First-principles data

* Ta<sub>2</sub>Ru<sub>3</sub>Al in Cmmm: DFT (PBEsol) density of states within about 0.2 eV of the Fermi energy 0.632 states/eV per atom, arithmetic mean of the Voigt and Reuss shear moduli 99.65 GPa, E<sub>Hill</sub> 265.0 GPa, direction-averaged ω<sub>p</sub> 3.863 eV, directionally averaged resistivity–mean free path product 13.22 10⁻¹⁶ Ω m², ν<sub>VRH</sub> 0.330
* Zr<sub>2</sub>TiPd<sub>2</sub>In<sub>3</sub> in Amm2: optB86b-vdW density of states within about 0.2 eV of the Fermi energy 0.815 states/eV per atom, spin polarisation of the electronic states near the Fermi level 6.20 %, highest spin magnetic moment among all atomic sites 0.323 μB
* Ru<sub>2</sub>Si<sub>3</sub> in P-3m1: HSE06 hybrid DFT density of states within about 0.2 eV of the Fermi energy 0.436 states/eV per atom
* MgZr<sub>4</sub>InC<sub>2</sub> in P-6m2: AM05 ΔH<sub>f</sub> -0.66 eV per atom